First-principles data

Task: estimate the HSE06 on r²SCAN+rVV10 geometries result for a slab model of the orthorhombic Pca21 Hf0.5Zr0.5O2 (011) surface (free-standing, 8 cation layers) (polar axis c, Hf and Zr in alternate planes, with 1 × (O replaced by N on the positive face and H⁺ added on the negative face) per 37 Å² cell) (remark: not checked against measurements).
Answer: surface energy (mean of both faces, relative to the crystal and free NH3 and H2O at 0 K) 1.73 J/m2, energy relative to the bulk monoclinic (P21/c) phase and free NH3 and H2O at 0 K 573.7 meV per cation and energy of the crystal that it was cut from relative to the bulk monoclinic (P21/c) phase 66.5 meV per cation

Q: What does r²SCAN+rVV10 give for a free-standing (112) film of 8 cation layers cut from tetragonal (P42/nmc) HfO2 (indexed on a 3.6 × 3.6 × 5.2 Å cell, with 1 × (O replaced by 2 Cl) on each face per 36 Å² cell) (remark: not checked against measurements; it may have no barrier to the lower form; only metastable)?
A: The surface energy (mean of both faces, relative to the crystal and free HCl and H2O at 0 K) is 0.76 J/m2, the energy relative to the bulk monoclinic (P21/c) phase and free HCl and H2O at 0 K is 344.5 meV per cation, the energy change from the bare film (per O replaced by 2 Cl, taking up HCl and giving off H2O, negative if favorable) is -3.004 eV, the energy above the lowest structure found for this film is 65 meV per cation, the magnitude of the difference between its faces' vacuum levels is 0.00 eV and the change in ionisation energy from the bare film (from the bulk band edge, mean of both faces) is 3.29 eV.

Task: estimate the LDA on r²SCAN+rVV10 geometries result for a vacuum-separated ZrO2 (211) slab containing 5 cation planes and constructed from the antipolar orthorhombic structure (space group Pbca) (indexed on a 10.1 × 5.3 × 5.1 Å cell, at +1.5% biaxial strain, bare) (remark: not checked against measurements).
Answer: surface energy (mean of both faces, relative to the equally strained crystal) 1.49 J/m2, energy relative to the bulk monoclinic (P21/c) phase without strain 502.1 meV per cation, energy of the equally strained crystal that it was cut from relative to the bulk monoclinic (P21/c) phase without strain 66.0 meV per cation and magnitude of the difference between its faces' vacuum levels 0.00 eV